## tetragonal Pd6TaMg [#123]
hybrid DFT (HSE06) results
lowest zone-center optical phonon frequency (negative if imaginary): 98.95 cm^-1

## trigonal Mg2Hg2Sr3P4 [#164]
DFT (r2SCAN) results
lowest zone-center optical phonon frequency (negative if imaginary): 45.05 cm^-1

## anti-ThCr2Si2-type BiGd2O2, +2% biaxial (001) strain at constant perpendicular cell length
DFT (r2SCAN) results
lowest zone-center optical phonon frequency (negative if imaginary): 46.75 cm^-1

## cubic Nb3AsN [#221]
MACE-MPA-0 (machine-learned potential) results
lowest zone-center optical phonon frequency (negative if imaginary): -44.91 cm^-1

## monoclinic Mo2CaO5 [#11], biaxially strained by +3% in the (100) plane
PET-MAD-S 1.6 (machine-learned potential) results
lowest zone-center optical phonon frequency (negative if imaginary): 94.94 cm^-1

## hexagonal CoRuTa [#194], under uniaxial strain of -1.5% in the [0001] direction
hybrid DFT (HSE06) results
lowest zone-center optical phonon frequency (negative if imaginary): 95.16 cm^-1

## CsIF [I4/mmm]
PET-MAD-S 1.6 (machine-learned potential) results
lowest zone-center optical phonon frequency (negative if imaginary): 24.74 cm^-1

## trigonal SnGe3C2 [#156], P = 5 GPa
DFT-PBEsol results
lowest zone-center optical phonon frequency (negative if imaginary): 60.97 cm^-1

## rhombohedral Hg5S2Se3 [#160]
DFT-PBEsol results
lowest zone-center optical phonon frequency (negative if imaginary): 17.36 cm^-1
κph(300 K) perpendicular to the c axis: 0.890 W/m·K

## monoclinic CdMg3O4 [#12]
MACE-MPA-0 (machine-learned potential) results
lowest zone-center optical phonon frequency (negative if imaginary): 137.6 cm^-1

## trigonal Sn2Ni2ScLa [#164], P = 3 GPa
DFT-PBEsol results
lowest zone-center optical phonon frequency (negative if imaginary): 94.97 cm^-1

## cubic Al8Rh3Ni [#221]
DFT-PBEsol results
lowest zone-center optical phonon frequency (negative if imaginary): 127.0 cm^-1

## antiperovskite Sr3SnO [Pm-3m], +1.6% uniaxial strain along [001], other dimensions held
AM05 results
lowest zone-center optical phonon frequency (negative if imaginary): 79.54 cm^-1

## tetragonal RhMnHf2 [#123], under uniaxial strain of -0.8% in the [110] direction
DFT (r2SCAN) results
lowest zone-center optical phonon frequency (negative if imaginary): 84.35 cm^-1

## orthorhombic SiC [#44], P = 5 GPa
GFN1-xTB (tight binding) results
lowest zone-center optical phonon frequency (negative if imaginary): 249.0 cm^-1

## WIn2SbO8 [Cmmm]
DFT-PBEsol results
lowest zone-center optical phonon frequency (negative if imaginary): 92.48 cm^-1

## Ta2Si [I4/mcm], -1.2% biaxial strain in the (110) plane
hybrid DFT (HSE06) results
lowest zone-center optical phonon frequency (negative if imaginary): 110.4 cm^-1

## orthorhombic CuKO [#63]
SevenNet-l3i5 (machine-learned potential) results
lowest zone-center optical phonon frequency (negative if imaginary): 29.21 cm^-1

## orthorhombic Mo2NbSi6 [#21]
PET-OMat-S (machine-learned potential) results
lowest zone-center optical phonon frequency (negative if imaginary): 174.1 cm^-1

## tetragonal Ru2VTiSi4 [#123], keeping the TiVNi2Si4 lattice
DFT-PBEsol results
lowest zone-center optical phonon frequency (negative if imaginary): 95.65 cm^-1

## orthorhombic CuSbS [#31]
DFT (LDA) results
lowest zone-center optical phonon frequency (negative if imaginary): 62.88 cm^-1

## Ti2CoGa [F-43m]
DFT (r2SCAN) results
remark: doubtful
lowest zone-center optical phonon frequency (negative if imaginary): 171.9 cm^-1

## Hg4SSe3 [Pmmm]
DFT-PBEsol results
lowest zone-center optical phonon frequency (negative if imaginary): -70.69 cm^-1

## monoclinic HfO2 [#14], under uniaxial strain of -3.6% in the [100] direction
DFT-PBEsol results
lowest zone-center optical phonon frequency (negative if imaginary): 133.1 cm^-1
lattice thermal conductivity (κxx + κyy + κzz)/3 at room temperature: 13.97 W/m·K
directionally averaged lattice thermal conductivity at room temperature without isotope scattering: 14.03 W/m·K
expt.: unstrained HfO2 (monoclinic, P21/c): thermal conductivity = 1.14 W/(m K)